Calculated properties

Formula  System  Theory  Remark  Result
methylated amorphous SiO2 (a model of SiOCH), with 2.8 Si-CH3 and 1.4 OH per nm²  reaction O-[C3H9Si]* + Hf(NMe2)4 → O-Hf(NMe2)3* + [C3H9Si]NMe2 (Hf(NMe2)4 = tetrakis(dimethylamido)hafnium) at a full inhibitor layer of (dimethylamino)trimethylsilane (bound by SiMe3(NMe2) + H* → SiC3H9* + C2H7N; 0.7 per nm²), 1.45 nm² cell  r2SCAN+rVV10  not checked against measurements; an unconfirmed saddle; one patch of a glass that a learned potential made; the slab may have a lower form  transition-state energy (relative to the separated reactants) 0.51 eV; activation barrier (from the adsorbed state) 1.37 eV
amorphous Si3N4 with 4.3 NH2 and 4.3 NH per 100 Å² of surface  reaction N-H* + HfCp(NMe2)3 → N-Hf(C5H5)(NMe2)2* + HNMe2 (HfCp(NMe2)3 = (cyclopentadienyl)tris(dimethylamido)hafnium) at a full inhibitor layer of CF3COOH (bound by CF3COOH + NH2* → C2O2F3* + NH3; 3.4 per nm²), less one molecule per cell,, 1.16 nm² cell  rev-vdW-DF2//r2SCAN+rVV10  not checked against measurements; an unconfirmed saddle; its edge-sharing tetrahedra may be unusually reactive; one patch of a glass that a learned potential made; the slab has a lower form  transition-state energy (relative to the separated reactants) 0.73 eV; activation barrier (from the adsorbed state) 1.62 eV; shift of the transition-state energy by the inhibitor (inhibited less uninhibited surface, each at its best site) 1.04 eV
bare Ru(0001)  reaction Ru(tmm)(CO)3 → Ru(tmm)(CO)2* + CO* (Ru(tmm)(CO)3 = tricarbonyl(trimethylenemethane)ruthenium) at a full inhibitor layer of CF3COOH (bound by CF3COOH → C2O2F3* + ½ H2; 6.3 per nm²), 1.57 nm² cell  r2SCAN+rVV10  not checked against measurements; a structure isn't fully relaxed; a surface atom is drawn up, over an unknown barrier; its electronic state is in doubt; other bonds change too; the inhibitors move aside, over an unknown barrier; the top may be a constrained point on the way into the layer  transition-state energy (relative to the separated reactants) 5.71 eV; shift of the transition-state energy by the inhibitor (inhibited less uninhibited surface, each at its best site) 9.64 eV